Nb3GeO6 (P6322), +1.6% biaxial strain in the (0001) plane by optPBE-vdW -> cell volume per atom 13.8 Å³ per atom
C₉H₉ClO₃ (P2₁), pressure: 1.5 GPa by DFT (LDA) (remark: doubtful) -> conduction-band effective mass 5.38 m_e